When yttrium on the aluminum site in wurtzite aluminum nitride (spin magnetic moments of 1 and 0 μB in charge states +1 and 0, respectively) is calculated with DFT-HSE06 (remark: such values missed their lab check), the effective phonon energy (charge +1, along the +1/0 configuration coordinate) is 37 meV, the relaxation energy (charge 0, from the geometry of charge +1) is 0.79 eV, the Huang Rhys factor (charge 0, from the geometry of charge +1) is 16, the effective phonon energy (charge 0, along the +1/0 configuration coordinate) is 40 meV and the emission width at 0 K (electron capture at charge +1) is 0.51 eV.
When a vacancy of Zn in zinc-blende ZnSe (F-43m) (net spin 1 μB at charge +1 and 0 μB at charge 0) is calculated with DD-r2SCAN (remark: the same atoms are lower as another defect; such values missed their lab check), the effective phonon energy (charge +1, along the +1/0 configuration coordinate) is 10 meV, the relaxation energy (charge 0, from the geometry of charge +1) is 0.38 eV, the Huang Rhys factor (charge 0, from the geometry of charge +1) is 26, the effective phonon energy (charge 0, along the +1/0 configuration coordinate) is 13 meV and the emission width at 0 K (electron capture at charge +1) is 0.20 eV.
When scandium on the germanium site in rutile germania (P4_2/mnm, No. 136) (spin magnetic moments of 1 and 0 μB in charge states 0 and -1, respectively) is calculated with DFT-HSE06 (remark: such values missed their lab check), the effective phonon energy (charge 0, along the 0/-1 configuration coordinate) is 37 meV, the relaxation energy (charge -1, from the geometry of charge 0) is 1.30 eV, the Huang Rhys factor (charge -1, from the geometry of charge 0) is 25, the effective phonon energy (charge -1, along the 0/-1 configuration coordinate) is 46 meV and the emission width at 0 K (electron capture at charge 0) is 0.65 eV.
We ran HISS on aluminum on the titanium site in tetragonal STO (spin magnetic moments of 2 and 1 μB in charge states +1 and 0, respectively) (remark: one charge is never the lowest (negative U); depends on the cell's size; may include a distortion of the host itself; such values missed their lab check) and found that its effective phonon energy (charge +1, along the +1/0 configuration coordinate) is 37 meV, its relaxation energy (charge 0, from the geometry of charge +1) is 1.44 eV, its Huang Rhys factor (charge 0, from the geometry of charge +1) is 33, its effective phonon energy (charge 0, along the +1/0 configuration coordinate) is 38 meV and its emission width at 0 K (electron capture at charge +1) is 0.59 eV.
We ran HISS on yttrium on the hafnium site in HfSiO4 (hafnium orthosilicate) (I4_1/amd, No. 141) (spin magnetic moments of 1 and 0 μB in charge states 0 and -1, respectively) (remark: such values missed their lab check) and found that its effective phonon energy (charge 0, along the 0/-1 configuration coordinate) is 29 meV, its relaxation energy (charge -1, from the geometry of charge 0) is 1.82 eV, its Huang Rhys factor (charge -1, from the geometry of charge 0) is 50, its effective phonon energy (charge -1, along the 0/-1 configuration coordinate) is 33 meV and its emission width at 0 K (electron capture at charge 0) is 0.65 eV.
We ran HISS on the complex formed by scandium on the gallium site and beryllium on the gallium site in wurtzite gallium(III) nitride (P6_3mc, No. 186) (spin magnetic moments of 1 and 0 μB in charge states 0 and -1, respectively) (remark: such values missed their lab check) and found that its effective phonon energy (charge 0, along the 0/-1 configuration coordinate) is 37 meV, its relaxation energy (charge -1, from the geometry of charge 0) is 1.18 eV, its Huang Rhys factor (charge -1, from the geometry of charge 0) is 26, its effective phonon energy (charge -1, along the 0/-1 configuration coordinate) is 43 meV and its emission width at 0 K (electron capture at charge 0) is 0.44 eV.
We ran DFT-HSE06 on sodium on the aluminum site in corundum (aluminum oxide) (spin magnetic moments of 3 and 2 μB in charge states +1 and 0, respectively) (remark: the spin is unsure; such values missed their lab check) and found that its effective phonon energy (charge +1, along the +1/0 configuration coordinate) is 59 meV, its relaxation energy (charge 0, from the geometry of charge +1) is 1.25 eV, its Huang Rhys factor (charge 0, from the geometry of charge +1) is 17, its effective phonon energy (charge 0, along the +1/0 configuration coordinate) is 66 meV and its emission width at 0 K (electron capture at charge +1) is 0.55 eV.